First-principles data

r2SCAN gives Al-site K (K_Al) in CuAl2 (copper dialuminide) in I4/mcm a magnetic moment of K of 0 μB, a relaxation volume of 19.5 Å³, a shortest K-Cu distance of 2.87 Å and a shortest K-Al distance of 2.95 Å.